DFT results

Formula, Symmetry, Case, Method, ΔE relative to I4mm [meV per atom]
SnP (tin monophosphide), "P63/mmc, no. 194", initial structure: NiAs type, PET-OMat-S (machine-learned potential), 88.24
Pb2ZrTiO6 (PZT 50/50), "R3m, no. 160", -, PBEsol, -0.90
Ti2PbCaO6, "P4mm, no. 99", -, MACE-MPA-0 (machine-learned potential), 0.47